Simulation summary

Si2CSn (space group Ama2, #40) / PET-OMAD-S (machine-learned potential) / bulk modulus K: 96 GPa
CoNb3 (space group Pm-3n, #223), Rh substituting for Co, site fraction 1/8 / r2SCAN / lattice parameter along the a axis: 5.070 angstrom / average distance from the dopant site to its 12 nearest neighbors: 2.862 angstrom / relative change in mean atomic volume: 0.713 %
Ge2N2O (space group Cm, #8), Ti substituting for Ge, site fraction 1/12 / r2SCAN / calculated largest gap near EF: 3.546 eV / calculated energy gap between occupied and unoccupied states: 3.546 eV
Ge7Si9 (space group Cm), neutral Si vacancy (site 7 of 9), 48-atom cell, Ge-rich / HSE06 (remark: doubtful: it includes the strain energy of another functional's geometry) / ΔEf: 4.2 eV
Zn2Si3O8 (space group C2/m, #12), S substituting for O (site 1 of 4), site fraction 1/24 / r2SCAN / lattice parameter along the a axis: 11.54 angstrom / b lattice parameter: 2.781 angstrom / unit-cell edge length c: 9.622 angstrom / average distance from the dopant site to its 3 nearest neighbors: 2.194 angstrom / relative change in mean atomic volume: 2.670 %
Ir2RhCo3 (space group P3m1) / MACE-MPA-0 (machine-learned potential) / softest optical mode frequency at q = 0 (negative if unstable): 67.29 cm-1
SrBa3 (space group Cmcm, #63), neutral Sr monovacancy, 32-atom simulation cell / HSE06 / density of states within about 0.4 eV of the Fermi energy: 1.290 states/eV per atom
Ge13SiC2 (space group P1, #1), Sb substituting for Ge (site 2 of 13), site fraction 1/26 / BLYP / calculated energy gap between occupied and unoccupied states: 0.000 eV
Zr5TaAsN5 (space group Cm), close pair / r2SCAN-L / density of states within about 0.4 eV of the Fermi energy: 0.347 states/eV per atom
IrCuS2(100) surface (space group P21/m, #11), film thickness 11.8 Å / PBEsol / mean nearest-neighbour distance: 2.181 angstrom / slab thickness between the outermost nuclei: 9.692 angstrom / closest atom–atom distance: 2.123 angstrom
Pb2Sc6S (space group P-3m1, #164) / LDA / density of states within about 0.4 eV of the Fermi energy: 1.203 states/eV per atom
Ir2Zr2La(100) surface (space group I4/mmm, #139), film thickness 4.5 Å / optB88-vdW (remark: doubtful: it includes the strain energy of another functional's geometry) / specific surface energy: 1.6 J/m2
alpha-calcium pentafluoroaluminate / GW (G₀W₀@HSE06) / calculated band gap Eg: 12.1 eV
Pd3Ni2Fe3 (space group Cmmm, #65) / PET-OMat-S (machine-learned potential) / atomic volume: 13 Å3/atom
In2Ag2MgSr (space group P-3m1, #164) / PET-OMat-S (machine-learned potential) / atomic volume: 25 Å3/atom
HgPb2S3(100) surface (space group C2/m, #12), film thickness 12.0 Å / PBEsol / ionization potential (IP): 4.6 eV
Al4ZnO7 (space group C2/c, #15), neutral Zn on the Al site (site 2 of 2), 48-atom simulation cell / LDA / total magnetization of the cell: 1 μ_B / largest on-site spin moment: 0.568 μ_B
NaIrS2 (space group P-3m1), (10-10) surface, 12.6 Å film / SCAN / electron affinity: 4.1 eV
Ga2PdY3Mg3 (space group P31m, #157), neutral Y interstitial, 27-atom simulation cell / OFR2 (remark: doubtful: a label or description may not fit the structure that was computed) / density of states within about 0.4 eV of the Fermi energy: 0.550 states/eV per atom
MoTiSe4, As substituting for Se (next to 1 Mo and 2 Ti) in a sheet, doped with 12.5% arsenic / LDA (remark: doubtful) / E_vac − EF: 5.7 eV
VMn2Se3 (space group Pm), Cr substituting for Mn (8-fold site), 1 in 8 / PBEsol (remark: doubtful: the moment doesn't fit the electron count, so bands are partly filled on this k-mesh) / total magnetization of the cell: 0.617 μ_B / largest on-site spin moment: 3.718 μ_B
Zr8La (space group I4/mmm, #139) / PET-OMAD-S (machine-learned potential) / Hill shear modulus: 12.44 GPa / Young's modulus (Voigt–Reuss–Hill average): 35.34 GPa / c11: 96.90 GPa / c12: 53.74 GPa / c13: 71.83 GPa / c33: 75.16 GPa
CuTiHf, thin film exposing the (110) face, approximately 11 Å thick, with Au on the outermost Cu sites / optPBE-vdW / density of states within about 0.2 eV of the Fermi energy: 0.890 states/eV per atom / near-EF spin polarization: 8.38 % / largest on-site spin moment: 0.738 μ_B
AlB2-type magnesium diboride / r2SCAN / lattice parameter along the a axis: 3.071 angstrom / unit-cell edge length c: 3.505 angstrom [experiment: a = 3.083, c = 3.521 Å (AlB2 type)]
Hf3Sc2YN6 (space group C2/m, #12), neutral Hf monovacancy (site 2 of 2), 36-atom simulation cell / r2SCAN / density of states within about 0.4 eV of the Fermi energy: 0.188 states/eV per atom
Au5Zn4Ge (space group P4/mmm), (110) surface, 9.1 Å film / r2SCAN / E_vac − EF: 4.7 eV
LiO8 (space group P-1, #2), K substituting for Li, site fraction 1/4 / optB88-vdW (remark: doubtful: it includes the strain energy of another functional's geometry) / substitution energy E_sub: -0.2 eV
In6TeS2Se3 (space group Cm), sheet, 1 layer / r2SCAN+D3(BJ) / electron effective mass: 0.22 m_e
Sb6Se2Te7 (space group P1), Bi substituting for Sb (site 6 of 6), 1 in 12 / HSEsol / calculated largest gap near EF: 0.287 eV / calculated energy gap between occupied and unoccupied states: 0.287 eV
Ru2LaSiAs(100) surface (space group I4mm, #107), film thickness 10.5 Å / r2SCAN / mean nearest-neighbour distance: 2.493 angstrom / slab thickness between the outermost nuclei: 8.782 angstrom / closest atom–atom distance: 2.271 angstrom
GaNiTlF6 (space group P312, #149), neutral Ni interstitial, 27-atom simulation cell / PBEsol / total magnetization of the cell: 6 μ_B / largest on-site spin moment: 1.625 μ_B
V2Ti4C3N3 (space group P4mm, #99) / PBEsol / density of states within about 0.4 eV of the Fermi energy: 0.417 states/eV per atom